Calculated properties

r2SCAN with HSE06 band edges run on matlockite-type SrClF (P4/nmm), O on F's site, in the growth that favours it most finished: ΔE_f(q = +2) with the Fermi energy at the VBM = -0.93 eV, ΔE_f(q = +1) with the Fermi energy at the VBM = -0.60 eV, ΔE_f(q = 0) with the Fermi energy at the VBM = 1.28 eV, ΔE_f(q = -1) with the Fermi energy at the VBM = 3.83 eV